LaY4Cd (No. 123) was studied in GGA-PBEsol, where its electron-phonon resistivity at 300 K equals 98.2 micro-ohm cm.